Simulation summary

formula, symmetry, system, functional, remark, result
clean platinum (111) surface, -, "ordered monolayer of the thiol C2H6S (R-SH → RS* + ½ H2, R = ethyl), grafting density 4.28 molecules/nm², 2 per simulation cell", optB88-vdW on rev-vdW-DF2 geometries, not checked against measurements; noisy by about 0.05 eV, substrate work function before coating 5.99 eV
IGZO, P2/m, "antisite Ga on the Zn sublattice complexed with an In vacancy defect, ordered cation arrangement, at the In site with 6 O nearest neighbours, mean distance 2.19 Å, net magnetization 1 μB in charge state -1 and 0 μB in charge state -2", HISS, such values missed their lab check, photoluminescence linewidth at 0 K for recombination of a conduction-band electron with the defect in charge state -1 0.53 eV
clean rhodium (111) surface, -, "ordered monolayer of the thiol C2H6S (R-SH → RS* + ½ H2, R = ethyl), grafting density 4.6 molecules/nm², 2 per simulation cell", rev-vdW-DF2, not checked against measurements, "average reaction energy per adsorbate (uncoated surface and gas as reference, negative = favourable) -2.02 eV; monolayer formation energy per unit area from the uncoated surface and the gas (negative if favourable) -9.3 eV/nm²; substrate work function before coating 5.46 eV"
hydroxylated (-111) surface of monoclinic HfO2 with 2.3 terminal and 2.3 bridging OH groups per nm², -, "Hf atom (bonded to 4 N, and to O of the surface) of intact adsorbed Hf(NEt2)4, θ = 0.57 nm⁻²", r2SCAN ΔSCF on r2SCAN+rVV10 geometries, "not checked against measurements; at best metastable, as a reacted form is lower; less sure for a transition metal in a compound", core-level Hf 4f7/2 binding-energy shift (relative to Hf bonded to 4 N in gaseous Hf(NEt2)4) -0.15 eV; initial-state part of the Hf 4f7/2 shift (relative to Hf bonded to 4 N in gaseous Hf(NEt2)4) 0.67 eV; final-state (screening) part of the Hf 4f7/2 shift (relative to Hf bonded to 4 N in gaseous Hf(NEt2)4) -0.82 eV
gas-phase formation of MoO2(SiCl3)Br and SiBrCl3 from MoO2Br2 and Si2Cl6 by silylation, -, -, transition-state theory with Eckart tunneling on ωB97M-V//ωB97X-D3(BJ), not checked against measurements, "log₁₀ reaction probability per collision (100 °C, high-pressure limit) -39.1; log₁₀ reaction probability per collision (200 °C, high-pressure limit) -32.2; log₁₀ reaction probability per collision (300 °C, high-pressure limit) -27.7; log₁₀ reaction probability per collision (400 °C, high-pressure limit) -24.5"
gaseous SnMe(NH2)2, -, name: diamido(methyl)tin, binary-encounter-Bethe (BEB) theory on G0W0 levels//ωB97X-D3(BJ), not checked against measurements, 8 eV total electron ionisation (EI) cross-section 0.0890 Å²; 10 eV total electron ionisation (EI) cross-section 0.487 Å²; 12 eV total electron ionisation (EI) cross-section 1.35 Å²; 15 eV total electron ionisation (EI) cross-section 2.99 Å²; 20 eV total electron ionisation (EI) cross-section 6.10 Å²; 30 eV total electron ionisation (EI) cross-section 10.2 Å²
α-cristobalite SiO2(101) slab bearing 4.9 single silanols (≡Si-OH) per square nanometer of surface, -, "band of the O-H stretch of OH bonded to Si (one mode per cell) at the reacting site before the step O-SiMe3* + AlMe2(OiPr) → O-AlMe(OiPr)* + SiMe4 (earlier: SiMe3(NMe2) binds at O-H and loses NMe2 as HNMe2), cell area 1.6 nm²", r2SCAN+rVV10, not checked against measurements, out-of-plane IR intensity per cell 29 km/mol
(CH3)2NNH2* dissociation to CH3N(CH2)NH2* + H* on (CH3)3CN/Mo(110) with 2.9 (CH3)3CN species/nm², -, surface cell area 1.75 nm², harmonic transition-state theory on RPBE//rev-vdW-DF2, "may be too fast, as any rise to the separated fragments isn't counted; the reactant is unbound in this method, so this means little", log10 of the forward rate constant in s⁻¹ at 200 °C 2.7; log10 of the forward rate constant in s⁻¹ at 300 °C 4.2; log10 of the forward rate constant in s⁻¹ at 400 °C 5.4
"amorphous mixed oxide of indium, gallium and zinc in the atomic proportions 3:2:1", -, "O atom (bonded to 1 In, 1 Ga and 2 Zn at 1.84 to 2.21 Å), defect-free, melt-quenched sample 3", DFT-r2SCAN, such values missed their lab check; a learned potential made the glass, NQCC C_Q for ¹⁷O 1.88 MHz; electric field gradient asymmetry parameter 0.79
reaction AlI* + H* → Al* + HI* on Al-terminated D023-ZrAl3(110), -, -, optB88-vdW//rev-vdW-DF2, this method puts whole depositions too far uphill, reaction energy with each species adsorbed separately 1.49 eV
"O-transfer step from adsorbed CCCHCO to the Ir(100) surface, CCCHCO* → CCHCC* + O*", -, -, r2SCAN+rVV10//rev-vdW-DF2, the same calculation in rev-vdW-DF2 missed its lab check, forward activation barrier from the adsorbed reactant 1.17 eV
the reaction CH3CH(CH3)OH* → CH3CH(CH3)O* + H* on Ru(0001) precovered with 2.0 CH2CHCHCH2 per nm², -, 1.02 nm² cell, rev-vdW-DF2, this method missed its lab check on clean surfaces' barriers; any barrier to entering the layer is left out, transition-state energy relative to the gas-phase reactant -0.19 eV
"bare Si(111), with adatoms and rest atoms (2×2)", -, "surface Si atom (bonded to 4 Si, and to Cl of the adsorbate; 0.1 Å above the adsorbate-free surface's top heavy atom) beside intact adsorbed HfCl4, coverage 0.65 per nm²", r2SCAN on r2SCAN+rVV10 geometries, "the real surface's full reconstruction is left out; partly dissociated, with a bond stretched by over 18%; at best metastable, as a reacted form is lower", "ground-state partial charge on Si from Bader analysis 0.40 e; Q_Bader of Si (final state, incl. core-hole charge) -0.41 e"
the reaction SiH3CH3* → CH3* + SiH3* on Si-terminated tetragonal MoSi2(112) precovered with 19.4 Mo per nm², -, 1.24 nm² cell, harmonic transition-state theory on r2SCAN+rVV10//rev-vdW-DF2, the same calculation in rev-vdW-DF2 missed its lab check on clean surfaces' barriers; an adsorbed state may be short-lived; it may split as it lands, log10 of the forward rate constant in s⁻¹ at 200 °C 9.2; log10 of the forward rate constant in s⁻¹ at 300 °C 9.7; log10 of the forward rate constant in s⁻¹ at 400 °C 10.1
gas-phase protolysis Ni(EtCp)2 + N2H4 → Ni(NH2NH)(EtCp) + EtCpH, -, EtCpH: 1-ethylcyclopentadiene, ωB97X-D3(BJ), -, molar reaction entropy ΔrS at T = 298 K and p = 1 bar 6.3 J/(mol K); ZPE correction to ΔH_rxn 0.9 kJ mol⁻¹
β-Si3N4(0001) with NH2 and NH coverages of 6.0 and 6.0 nm⁻², -, "band of the antisymmetric Si-N stretch of NH bonded to two Si (one mode per cell) at the reacting site after the step N-H* + HfBr4 → N-HfBr3* + HBr, cell area 1.5 nm²", r2SCAN+rVV10, the product may have lower forms, "bond length averaged over the stretching bonds 1.705 Å; interatomic force constant along the bond axis, from the Cartesian Hessian 20.4 eV/Å²"
reaction 1/3 AlH3(N(CH3)3)(g) + 1/3 [CuI]3(g) → Cu(s) + 1/3 AlI3(g) + 1/3 N(CH3)3(g) + 1/2 H2(g), -, -, ωB97M-V with measured sublimation enthalpies, this method missed its lab check, ΔrH(298 K) -0.58 eV
"amorphous mixed oxide of indium, gallium and zinc in the atomic proportions 4:1:1", -, "Ga atom (neighbours O at 1.82, 1.86 and 1.86 Å; H at 1.65 Å; nearest metal In at 3.14 Å; 1.65 Å from the defect) at an O vacancy holding one H (charge +1; as H on metal; the missing O was bonded to 2 In, 1 Ga and 1 Zn; nearest metals Ga at 1.9 Å, In at 2.3 Å, Zn at 2.5 Å, In at 2.7 Å and In at 3.9 Å)", HSE06 on r2SCAN geometries, such values missed their lab check; a learned potential made the glass, ⁷¹Ga QCC (C_Q) -12.0 MHz; electric field gradient asymmetry parameter 0.62
α-aluminium oxide, R-3c, "Al-site Ge complexed with the O self-interstitial, charge 0, spin 1/2, about C1 symmetry, nucleus: Al with 7 O at 1.85 to 2.15 Å, 1.87 Å from the atom with the most spin", PBEsol on HSE06 geometries, this charge is never the stable one, ²⁷Al quadrupolar coupling constant 2.27 MHz; spin density integrated over the atom's Voronoi cell -0.004 electrons
amorphous In-Zn oxide (In:Zn = 2:1), -, "O atom (bonded to 3 In and 1 Zn; 3.31 Å from the defect) at an O vacancy with one H 3.7 Å away (charge -1; as H on metal; the missing O was bonded to 1 In and 2 Zn; the metals nearest to the vacant site are Zn at 1.7 Å, In at 1.8 Å, Zn at 1.8 Å, Zn at 3.0 Å and In at 3.4 Å)", HSE06 on r2SCAN geometries, "such values missed their lab check; a learned potential made the glass; it may ionize in a larger cell; metals trap two of the electrons, and in HSE06 such forms are almost never as stable as charge +1", NQCC C_Q for ¹⁷O 3.34 MHz
F-43m SiGe host with zinc incorporated at 3.12% of the germanium lattice positions (7.3×10²⁰ cm⁻³), -, "ordered alloy supercell, periodic charge-neutral doping, pristine r2SCAN lattice constants, SOC not included", TASK on r2SCAN geometries, not checked against measurements, no. of itinerant holes per dopant atom 2
single Al adatom at a B-type step on Al(111) with Zn in every other edge site, -, -, transition-state theory on PBEsol with r2SCAN+rVV10's prefactor, "the same calculation in r2SCAN+rVV10 missed its lab check on barriers; the adatom is metastable, as it's lower once it enters or rearranges the surface; the added element's arrangement is assumed", adatom jump rate per path on the terrace at 25 °C 4.9e+10 s⁻¹; adatom jump rate per path on the terrace at 100 °C 1.1e+11 s⁻¹
a Si vacancy near the interface of SiO2 on 4H-SiC(1-100), -, "5.6 Å into the 4H-SiC from interface 2, at a site bonded to 4 C", DFT-HSE06, one site in one model; the defect moves or rebonds away from this site; this method missed its lab check, "isotropic C-13 hyperfine coupling of the atom with the largest spin density, charge state +1 125.3 MHz"
m-zirconium oxide, -, "Zr-site Hf complexed with the O self-interstitial, charge +1, spin 1/2, about C1 symmetry, nucleus: O with 1 Hf at 2.05 Å, 2 Zr at 2.09 to 2.15 Å and 1 O at 2.32 Å, 2.32 Å from the atom with the most spin", DD-PBE0 on HSE06 geometries, this charge is never the stable one, ¹⁷O isotropic hyperfine coupling constant -19.6 MHz; ¹⁷O dipolar hyperfine coupling T (A∥ = a_iso + 2T) -16.3 MHz; ¹⁷O quadrupolar coupling constant CQ 1.09 MHz; spin density integrated over the atom's Voronoi cell 0.094 electrons
amorphous Ga2O3 (a-Ga2O3), -, "H atom (neighbours Ga at 1.56 Å (which has 3 O); nearest O at 2.51 and 2.71 Å) at an O vacancy holding one H (charge 0; as H on metal; the missing O was bonded to 3 Ga; nearest metals Ga at 1.7 Å, Ga at 2.5 Å, Ga at 2.7 Å, Ga at 3.2 Å and Ga at 3.7 Å)", DFT-r2SCAN, not checked against measurements; a learned potential made the glass; this form is never the stable one in HSE06, isotropic hyperfine coupling a_iso(¹H) 20.2 MHz; weakest principal hyperfine coupling to the hydrogen-1 nucleus 17.7 MHz; ¹H A-tensor principal value (middle by absolute value) 18.2 MHz; principal hyperfine parameter Aii of ¹H (largest in magnitude) 24.8 MHz
O dangling bond (backed by one Ge) near the interface of GeO2 on Ge(110), -, "1.8 Å into the amorphous GeO2 from interface 1, total charge 0, reaction: O-H → bare O + H in a nearby bond", HISS + transition-state theory with a kT/h prefactor, "one path at one site in one model; the atom ends bonded to another, not bare; not checked against measurements", "log10 of the backward rate constant in s⁻¹, including ZPE correction, at 125 °C 1.9; log10 of the backward rate constant in s⁻¹, including ZPE correction, at 400 °C 6.6"
polar orthorhombic (Pca21) Hf0.5Zr0.5O2 with Sr on 6.25% of the cation sites and compensating vacancies on 3.12% of the O sites, -, "(001) film at +2% biaxial strain, one quasi-random Hf15Zr15Sr2O62 cell", DFT-r2SCAN, not checked against measurements, a-axis lattice parameter 5.396 Å; b-axis lattice parameter 5.159 Å; c-axis length 5.072 Å
"amorphous mixed oxide of indium, gallium and zinc in the atomic proportions 5:1:3", -, "In atom (bonded to 6 O; 3.91 Å from the defect) at an O vacancy holding one H (charge -1; as H on metal; the missing O was bonded to 2 In and 2 Zn; nearest metals In at 1.7 Å, In at 2.0 Å, Zn at 2.3 Å, Zn at 2.9 Å and Ga at 3.6 Å)", DFT-r2SCAN, "not checked against measurements; a learned potential made the glass; it may ionize in a larger cell; metals trap two of the electrons, and in HSE06 such forms are almost never as stable as charge +1; without the cell's charged background, about 0.2 eV higher per unit of positive charge; with the core hole its sign may differ", initial-state In 1s core-level binding energy shift relative to the In average in the defect-free film -0.33 eV; defect-induced initial-state shift in the In 1s binding energy of the same atom -0.01 eV
Pt2Al3, P-3m1, "freestanding (01-12) thin film (t = 0.85 nm), 12-layer slab at 300 K, current in the [2-1-10] direction", RPBE on rescaled r2SCAN geometries, not checked against measurements, ballistic conductance per unit width at E − EF = -0.2 eV 5.27 G₀/nm; ballistic conductance per unit width at E − EF = -0.1 eV 5.56 G₀/nm; ballistic conductance per unit width at E − EF = +0.1 eV 5.36 G₀/nm; ballistic conductance per unit width at E − EF = +0.2 eV 4.31 G₀/nm
Zn on Hf's site near the interface of amorphous HfO2 on amorphous InGa3Zn2O8, -, "1.0 Å into the amorphous HfO2 from interface 1, at a site bonded to 5 O", DFT-r2SCAN, one site in one model; the glass itself may hold the carrier; involves a charge at which the stack's own anions bond to each other; not converged with the cell's size; the same calculation in HSE06 missed its lab check, "ε(0/-2) − E_VBM, a-InGa3Zn2O8 1.05 eV"
bare rutile SnO2(110) after adsorption of 14.0 H per nm², -, "reaction H(g) → H(surface), 1.29 nm² surface cell", r2SCAN+rVV10, "not checked against measurements; a rebuilt layer, which a real surface needn't reach; electrons probably enter the slab's conduction band, so it's sensitive to the cell and method; sensitive to the slab's thickness", "cumulative average reaction energy up to this coverage, starting from zero -2.71 eV"
alpha-quartz germanium oxide, P3121, "Co at an interstitial site, in the lowest-lying minimum on its diffusion path", DFT-PBEsol, a rival form or path lies close; the supercell may bias an open shell's anisotropy; not checked against measurements, "lowest of the three principal elastic dipole components, charge +2, Fermi level pinned to the VBM (positive = lattice dilation) 0.6 eV; P2 (principal elastic dipole components ordered P1 ≤ P2 ≤ P3, positive = expansive), q = +2, EF = E_VBM 2.4 eV; maximum principal elastic dipole, charge +2, EF − E_VBM = 0 (positive for expansion) 3.0 eV"